DFT results

We ran DFT-r2SCAN on rhombohedral Li3SnSb3Te7 [R3, No. 146] and found that its formation enthalpy is -0.47 eV atom⁻¹. We ran DFT-r2SCAN on cubic MgPdP [F-43m, No. 216] and found that its optical transmission window width above the lowest-energy plasmon is 0.10 eV, its photon-energy span of the hyperbolic band is 0.00 eV, its C*_ab is 58, its L* colour parameter is 57, its a* (redness/greenness) is 54 and its CIELAB yellow-blue coordinate b* is 19. We ran r²SCAN+rVV10 on BaPdTe [P-6m2] and found that its volumetric mass density is 7.11 g/cm³, its decomposition energy (negative if stable) is 54 meV per atom, its crystal binding energy relative to isolated atoms is 4.41 eV atom⁻¹ and its electronic density of states at the Fermi level N(E_F) is 0.01 per eV per atom. When rhombohedral magnesium nitride chloride (Mg2NCl) [R-3m, No. 166] is calculated with r²SCAN+rVV10, the formation enthalpy is -1.45 eV atom⁻¹. When tetragonal Mn3SeS2 [I4/mmm, No. 139] is calculated with r²SCAN+rVV10, the magnetic moment per atom is 0.00 μB per atom. When hexagonal YPdAl is calculated with DFT-r2SCAN, the magnetic moment per atom is 0.00 μB per atom. We ran DFT-r2SCAN on cubic ScTa3C4 [Pm-3m, No. 221] and found that its volumetric mass density is 11.72 g/cm³, its decomposition energy (negative if stable) is 24 meV per atom, its crystal binding energy relative to isolated atoms is 8.08 eV atom⁻¹ and its electronic density of states at the Fermi level N(E_F) is 0.25 per eV per atom. We ran DFT-r2SCAN on Ta3WH4 [P2/m] and found that its atomic volume is 9.9 Å³ per atom. We ran r²SCAN, from the optical spectrum on monoclinic BaCu2Sn2 [C2/m, No. 12] and found that its ω_p,intra is 3.97 eV. We ran DFT-r2SCAN on Sc2ZnSn [Fm-3m] and found that its formation enthalpy is -0.49 eV atom⁻¹. We ran r²SCAN+rVV10 on Ag2MnHfS4 [Pm] and found that its largest site-resolved magnetic moment is 4.21 μB, its saturation magnetization is 0.00 T and its magnetic energy difference ΔE = E_other − E_FM (lowest-energy other order) is -27 meV per magnetic atom. We ran DFT-r2SCAN on hexagonal Li5P [P6/mmm, No. 191] and found that its volumetric mass density is 1.28 g/cm³, its decomposition energy (negative if stable) is 86 meV per atom, its crystal binding energy relative to isolated atoms is 2.32 eV atom⁻¹ and its electronic density of states at the Fermi level N(E_F) is 0.07 per eV per atom.